When a Sb substitutional on Sn (Sb_Sn) in TiNbZnSn in #47 (1 in every 8 substituted) is calculated with r2SCAN meta-GGA, the density of electronic states g(E) within roughly 0.4 eV on either side of the Fermi level is 0.477 states/eV per atom.

When Pd substituting for V in tetragonal LaVO4 in I41/amd (1 in 6) is calculated with r2SCAN meta-GGA, the substitution energy is 11.4 eV.